Calculations on orthorhombic SrCa$_2$SSe$_2$ in Immm (-3.6% (001) biaxial strain, out-of-plane dimension fixed) with DFT (r2SCAN) (remark: without LO-TO splitting) yield a highest-frequency Γ mode without LO–TO splitting of 274 cm^-1.